DFT results

Calculations on ReTcO₆ (Fm-3m) with r2SCAN yield a crystal density of 6.03 g cm⁻³, a decomposition energy (negative if stable) of 3 meV atom⁻¹, an atomization energy per atom of 5.44 eV/atom and a density of states at the Fermi level of 0.24 per eV per atom.

With r2SCAN+rVV10, we obtain for Li4Pd2GeTe (P-4m2) a shear modulus G of 28 GPa and a modulus of elasticity of 73 GPa.